Computed values

At the r2SCAN on HSE06 geometries level, zirconium incorporated on the hafnium sublattice neighboring yttrium incorporated on the hafnium sublattice (Zr_{Hf}–Y_{Hf}) in hafnium dioxide (HfO2) [Pca21] (charge 0, spin 1/2, about C1 symmetry, nucleus: Hf with 7 O at 2.02 to 2.22 Å, 2.2 Å from the atom with the most spin) (remark: the electron may be partly the host's own) shows a site spin magnetisation (Voronoi-cell integration) of -0.016 electrons.
At the RPBE + harmonic transition-state theory on rescaled rev-vdW-DF2 geometries and vibrations level, O outdiffusion at Ru(10-15) (stepped surface) (O coverage 4.9 atoms/nm² (5 per cell), most weakly bound atom moving from its most stable subsurface site (depth ≤ 2.15 Å) to its most stable surface site, the rest staying adsorbed) (remark: not checked against measurements) shows a common logarithm of the first-order rate constant (s⁻¹) at 200 °C of 12.5, a common logarithm of the first-order rate constant (s⁻¹) at 300 °C of 12.6 and a common logarithm of the first-order rate constant (s⁻¹) at 400 °C of 12.7.
According to r2SCAN on HSE06 geometries, titanium incorporated on the hafnium sublattice neighboring aluminum incorporated on the zirconium sublattice (Ti_{Hf}–Al_{Zr}) in HZO (HfZrO4) [Pc] (polar orthorhombic phase, Hf and Zr in alternate (001) planes, charge -2, spin 1/2, about C1 symmetry, nucleus: O with 1 Al at 1.91 Å, 1 Hf at 2.06 Å and 1 Zr at 2.18 Å, 2.79 Å from the atom with the most spin) (remark: in a test radical the isotropic part was over 25% off the all-electron value) has a ¹⁷O isotropic hyperfine coupling constant of -3.84 MHz and an anisotropic ¹⁷O hyperfine coupling constant b (A∥ = a + 2b) of -0.91 MHz.
According to DLPNO-CCSD(T)/CBS//B3LYP-D4 plus ωB97M-V/SMD solvation, the aqueous cleavage of the Si-Ge bond of SiH2(GeH3)-GeH3 (a cluster model of SiGe) by HF (no further explicit waters, etchant at 1 mol/L, direct path with no adduct) (remark: this method missed its lab check) has a Gibbs energy change ΔG for forming the prereaction complex from the separated reactants at 25 °C of 22.0 kJ mol⁻¹, a Gibbs energy of activation Δ‡G at 25 °C referenced to the separated reactants (Si–F bond making, Si–Ge bond breaking, hydrogen transfer) of 202.6 kJ mol⁻¹ and a Gibbs energy ΔG of the post-reactive complex relative to the reactants at infinite separation (25 °C) of -64.9 kJ mol⁻¹.
According to HSE06, an O vacancy near the interface of HfO2/SiO2 on the (110) surface of Si (0.1 Å into the amorphous HfO2 from interface 2, the first interface of SiO2 with HfO2, at a site bonded to 2 Hf + 1 Si) (remark: one site in one model; shallow levels aren't counted; a nearby site is lower; a lower state of another sort isn't counted; a lower structure may be missing) has a stable charge state at the Si VBM of 2 e and a stable charge q with the Fermi energy at the bottom of the Si conduction band of 0.00 e.
According to r2SCAN, Pt on Al's site in OsAl [Pm-3m] has a QTAIM atomic charge q(Pt) of -0.50 e, a local magnetic moment on Pt of 0 Bohr magnetons, a V_rel of 3.5 Å3, a nearest Pt–Os separation of 2.62 Å and a nearest Pt–Al separation of 3.00 Å.
At the r2SCAN level, an O atom (bonded to 3 Ga; 3.26 Å from the defect) at an O vacancy holding two H (charge 0; as two H on metals; the missing O was bonded to 3 Ga; nearest metals Ga at 1.7 Å, Ga at 1.9 Å, Ga at 2.3 Å, Ga at 3.3 Å and Ga at 3.4 Å) in amorphous Ga-Zn-O with Ga:Zn = 5:1 (remark: such values missed their lab check; a learned potential made the glass) shows a ¹⁷O QCC (C_Q) of 6.46 MHz and a quadrupolar asymmetry of 0.23.
According to PBEsol (partly with r2SCAN force constants) + T-matrix and Boltzmann transport, cobalt in an interstitial position (Co_{i}) in wurtzite aluminum nitride [P63mc] (defects of charge -1 at 1×10²⁰ cm⁻³, 300 K, single-mode relaxation time approximation, no scattering by free electrons or holes) (remark: the same calculation in r2SCAN missed its lab check on dopants that give free carriers; the defect's scattering is probably a little low; from a small supercell, whose images affect the defect strongly) has a ν at 50% cumulative κL of 3.1 THz and a phonon mean free path at 50% cumulative thermal conductivity of 330 nm.
At the ωB97M(2) with measured sublimation enthalpies and rev-vdW-DF2's formation energy of the solid level, the reaction Cu(hfac)(vtms)(g) + 2 Al(CH3CH(CH2)CH3)3(g) → CuAl2(s) + vtms(g) + 3/5 CF2CCHCCF(g) + 11/10 CH3CH(CH3)CH3(g) + 49/10 CH3C(CH2)CH3(g) + 2 CO(g) + 21/5 HF(g) (hfac: hexafluoroacetylacetonate, vtms: vinyltrimethylsilane, SiC5H12) (remark: the same calculation in ωB97M-V missed its lab check) shows a reaction enthalpy at 298 K of 4.92 eV.
According to r2SCAN ΔSCF on r2SCAN+rVV10 geometries, a Si atom (bonded to 2 Cl, and to O and Ir of the surface) of intact adsorbed SiCl2 on Ir(111)-(2×2) with 0.25 ML of O in fcc sites (adsorbed at an areal density of 0.98/nm²) (remark: its lab check passed, but had no case like this; a bond of the surface opens) has a Si 2p3/2 core-level binding energy relative to EF (calibrated against one experimental peak) of 100.68 eV.
According to PBE0-D3(BJ)//ωB97X-D3(BJ), the gas-phase silylation Rh(hfac)(CO)2 + SiHCl3 → Rh(SiCl3)(CO)2 + Hhfac (Hhfac: hexafluoroacetylacetone (enol), hfac: hexafluoroacetylacetonate) (remark: not checked against measurements) has a H(TS) − ΣH(isolated starting reactants) at 298 K for step 2 of 2 on the singlet path of 84.7 kJ mol⁻¹.
At the LAK on r2SCAN geometries level, an O atom (bonded to 2 Ga and 1 Zn at 1.84 to 1.96 Å) in amorphous Ga-Zn-O with Ga:Zn = 2:1 (defect-free quenched configuration #7) (remark: such values missed their lab check; a learned potential made the glass; the sign means little, as η is near 1) shows a ¹⁷O QCC (C_Q) of 2.84 MHz.
According to optB88-vdW//rev-vdW-DF2, the surface reaction CH2OH(a) → HCHO(a) + H(a) on the Si termination of HfSi(210) (unit cell axes b < c < a) (remark: not checked against measurements) has a ΔrE for separately adsorbed species of -0.74 eV.
At the ωB97M-V//r2SCAN+rVV10 level, the etch step *Al + *OH + HF(g) + HF(g) → *Al-F + HF(g) + H2O(g) (HF turning OH into H2O, with a second HF as the proton's relay) on surface-hydroxylated α-Al2O3(0001) with 15.3 OH_br per nm² (periodic surface cell, 1.37 nm² in area) (remark: not checked against measurements; a barrierless path may exist; a higher saddle may lie on the way; a lower path may exist; a surface atom is also pulled from its site; the saddle covers only a later part of the step) shows an activation energy from the adsorbed state of 1.60 eV and a transition state energy with respect to the separated reactants of 0.14 eV.
According to optB88-vdW//rev-vdW-DF2, the reaction Cu(CH3N(CH3)CH2C(CH3)O)* → Cu* + CH3N(CH3)CH2C(CH3)O* on Al/Cu-terminated η2-CuAl(001) (axes b < c < a) (remark: this method puts whole depositions too far uphill) has a ΔrE for separately adsorbed species of -0.20 eV.
At the DD-r2SCAN level, a phosphorus monovacancy neighboring beryllium incorporated on the indium sublattice (V_{P}–Be_{In}) in zinc blende indium(III) phosphide [F-43m] (lowest-energy configuration for each charge state) shows a transition level ε(2+/0) measured from the VBM of 0.46 eV, a ∂(ε(+2/0) − E_VBM)/∂P of -101 meV/GPa and a pressure coefficient of the (+2/0) transition level relative to the conduction band, as depth below the CBM of 189 meV/GPa.
At the PBEsol level, diffusion of the interstitial F along the (112)[1-10] symmetric tilt grain boundary in C11b WSi2 (remark: not checked against measurements) shows a segregation energy relative to the same defect in bulk WSi2 (negative = favourable) of -3.40 eV.
According to HSE06, potassium in an interstitial position (K_{i}) in silicon carbodiimide nitride (Si2CN4) [Aea2] has a r_min(K–C), charge state q = +1 of 2.64 Å.
At the TASK level, a near-interface V_Ga at Al2SiO5/GaN(0001) (3.5 Å into the GaN from interface 1 (Ga-face (0001) GaN against Al2SiO5), site bonded to 4 N) (remark: one site in one model; the defect moves or rebonds away from this site; includes a wider rearrangement of the stack; not converged with the cell's size; the same calculation in HSE06 missed its lab check) shows a defect transition level (+3/+2) above EV of GaN of 0.85 eV and a defect transition level (+2/-2) above EV of GaN of 1.39 eV.
At the HSE06-D3(BJ) level, the band of the antisymmetric N-H stretch of weakly hydrogen-bonded NH2 bonded to Hf and Si (one mode per cell) at the reacting site after the step N-H* + HfCl4 → N-HfCl3* + HCl on SiO2(101) (α-cristobalite, 4.9 NH2/nm²) (computational cell 1.6 nm² in area) (remark: one of several forms of this termination; the product may have lower forms) shows a d_avg of the bonds involved in the stretching mode of 1.017 Å.
According to ωB97M-V//ωB97X-D3(BJ), an intermediate of the gas-phase oxidative addition Ru(acac)2(CO) + HI → RuH(acac)2I(CO) (singlet, with both the old and the new bonds; acac: acetylacetonate) (remark: not checked against measurements) has an enthalpy relative to the separated reactants at 298 K of -38.8 kJ mol⁻¹.
According to HSE06 on r2SCAN+rVV10 geometries, t-HfO2:Gd (P42/nmc) with 12.5% Gd on the cation sublattice and 3.12% charge-compensating V_O on the O sublattice (epitaxially strained to the (111) plane of the polar phase at 0% biaxial strain, in its own lowest-energy orientation, single Hf28Gd4O62 SQS) (remark: not checked against measurements; the tetragonal cell is distorted, and is tetragonal only on average; 4f levels left out) has a highest occupied level relative to that of the polar Pca2_1 film, aligned at the anions of 0.00 eV and an E_CBM − E_CBM(polar Pca21 film), aligned at the anions of 0.62 eV.
At the transition-state theory on PBEsol with r2SCAN+rVV10's prefactor level, a Ti adatom on Pt(100) (remark: the same calculation in r2SCAN+rVV10 missed its lab check on barriers; the adatom is metastable, as it's lower once it enters or rearranges the surface; the prefactor is assumed, and may be tenfold off) shows an adatom-surface atom exchange rate per path at 25 °C of 74 s⁻¹, an adatom-surface atom exchange rate per path at 100 °C of 11000 s⁻¹, an adatom-surface atom exchange rate per path at 250 °C of 3e+06 s⁻¹ and an adatom-surface atom exchange rate per path at 400 °C of 7e+07 s⁻¹.
According to r2SCAN+rVV10, the reaction SiH2Cl2(g) → SiH2Cl* + Cl* (dissociative adsorption; SiH2Cl goes to the In adatom and Cl to the In rest atom) at an adatom and the nearest rest atom (bare In and bare In) on InN (0001) surface, 2×2, In adatoms, otherwise adsorbate-free (slab model with a 1.30 nm² lateral cell) has a ΔZPE‡ (transition state minus adsorbed state) of -0.04 eV, a zero-point vibrational contribution to the energy of the activated complex, relative to the separated reactants of -0.03 eV and a change in the pre-reaction adsorption energy on including ZPE of 0.01 eV.
At the HSE06 level, interstitial Si atom in the vicinity of the SiO2/Si3N4 interface (in a-Si3N4 2.4 Å from interface 1, nearest neighbours 2 N + 1 O + 1 Si when q = +2, 2 N + 1 Si when q = -2) (remark: one site in one model) shows a total spin magnetization in charge state +2 of 0.00 Bohr magnetons, a shortest bond distance from the Si atom, to a neighbouring N, charge state +2 of 1.647 Å and a q_IAO(Si), charge state +2 of 1.24 e.
At the B3LYP-D4/C-PCM level, the second intermediate in the aqueous cleavage of the Si-Si bond of SiH2(OH)-SiH3 (a cluster model of silicon) by water (helped by NH3) (3 further explicit waters, etchant at 1 mol/L, associative path; at this point: with the bond broken and a new group on the center) shows a d(Si–Si) for the bond to the leaving group of 4.172 Å.
At the HSE06 level, an oxygen monovacancy neighboring nitrogen incorporated on the oxygen sublattice (V_{O}–N_{O}) in zircon-type ZrSiO4 (charge 0, spin 1/2, about Cs symmetry, nucleus: Zr with 6 O at 2.07 to 2.27 Å and 1 N at 2.12 Å, 3.06 Å from the atom with the most spin) (remark: this charge is never the stable one; the isotropic part lacks core polarization) shows a b(⁹¹Zr) (axial hf coupling, A∥ = a + 2b) of -2.06 MHz.
According to HSE06 ΔSCF on r2SCAN+rVV10 geometries, an N atom (in a molecule with no bond to the surface; bonded to H and 2 C; accepting an H bond from O, donating an H bond to O) of intact adsorbed HNMe2 on Si(100)-(2×1) with every dimer capped by one OH and one H, the OH groups aligned on one side of the row (adsorbed at an areal density of 0.85/nm²) (remark: not checked against measurements; the surface is metastable, as it has a lower form) has a N 1s CLS vs. N bonded to H and 2 C in gas-phase HNMe2 of -0.63 eV.
At the r2SCAN level, polar o-Hf0.5Zr0.5O2 co-doped on the cation sublattice with Ge (6.25%) and Ti (6.25%) (cell relaxed to zero stress, single Hf14Zr14Ge2Ti2O64 SQS, all units switched together through Pbcm, oxygen penetrating the cation planes) (remark: the same calculation in r2SCAN+rVV10 missed its lab check; real films switch at far lower fields) shows a homogeneous-switching coercive field from the path's steepest slope, forward of 16.2 MV/cm and a backward-switching intrinsic Ec, from the steepest gradient of the energy–polarization path of 16.7 MV/cm.
At the optB88-vdW//rev-vdW-DF2 level, the reaction Ni(iPr-dad)2* → Ni(CH3CH(CH3)NCHCHNC(CH3)CH3)(iPr-dad)* + H* on Ni/Si-terminated NiSi(010) (axes b < a < c) (iPr-dad: 1,4-diisopropyl-1,4-diazabutadiene) (remark: this method puts whole depositions too far uphill) shows a ΔrE for separately adsorbed species of -0.79 eV.
According to r2SCAN, AlSb (F-43m) with Si on 6.25% of the Sb sites (1.1×10²¹ cm⁻³) (periodic array of neutral dopants, at the undoped r2SCAN+rVV10 lattice, no spin-orbit coupling) (remark: not checked against measurements) has a number of free holes per dopant atom of 1.
At the r2SCAN+rVV10 level, a surface Si atom (bonded to 3 N, and to Ru of the adsorbate; 0.5 Å above the adsorbate-free surface's top heavy atom) beside intact adsorbed RuCp2 on pristine β-Si3N4(10-10) (adsorbed at an areal density of 0.76/nm²) shows a shortest Si–N bond length of 1.71 Å, a largest bond length d(Si–N) of 1.73 Å and a bond length between surface Si and adsorbate Ru of 2.62 Å.